First-principles data

Q: What does HSE06 give for N on O's site in amorphous Ga-Zn oxide (Ga:Zn = 1:1) (mean over 7 sites with 2 Ga + 1 Zn around the replaced O) (remark: a learned potential made the glass; not checked against measurements, and a related check on crystals missed; a single hole may be bound too weakly)?
A: The transition level below conduction band (+1/0) is 1.73 eV, the transition level below conduction band (0/-1) is 1.17 eV, the transition level above valence band (+1/0) is 1.23 eV and the transition level above valence band (0/-1) is 1.79 eV.

Q: What does HSE06 on r2SCAN geometries give for a Ga atom (bonded to 4 O; 3.96 Å from the defect) at an O vacancy holding one H (charge -1; as H on metal; the missing O was bonded to 2 In, 1 Ga and 1 Zn; nearest metals In at 1.8 Å, Zn at 1.9 Å, Ga at 2.3 Å, In at 2.6 Å and Zn at 3.0 Å) in amorphous form of InGaZnO4 (remark: such values missed their lab check; a learned potential made the glass; it may ionize in a larger cell; metals trap two of the electrons, and in HSE06 such forms are almost never as stable as charge +1)?
A: The quadrupole coupling C_Q of ⁷¹Ga is 27.5 MHz.

Task: estimate the r²SCAN result for a Si-on-C antisite next to F in an interstitial position (Si_C–F_i) in 4H-silicon carbide (at a hexagonal (h) C lattice site, total spin moment 0 μB in the +1 charge state and 1 μB in the 0 charge state, a metastable rather than ground state in the +1 charge state) (remark: one charge is never the lowest (negative U); the carrier changes its orbital on the way; one vibration describes it poorly; such barriers missed their lab check, and real ones can be far lower).
Answer: classical capture barrier from the configuration-coordinate curves (hole capture at charge 0) 0.02 eV

Q: What does r²SCAN give for Ge replacing Al next to Zr replacing Al (Ge_Al–Zr_Al) in wurtzite aluminum nitride (lowest-energy configuration for each charge state) (remark: the pair may not be bound; not checked against measurements)?
A: The lowest principal value of the elastic dipole (positive if it expands the crystal) (charge +2, Fermi level at the valence band top) is 7.4 eV, the middle principal value of the elastic dipole (positive if it expands the crystal) (charge +2, Fermi level at the valence band top) is 9.0 eV and the highest principal value of the elastic dipole (positive if it expands the crystal) (charge +2, Fermi level at the valence band top) is 21.0 eV.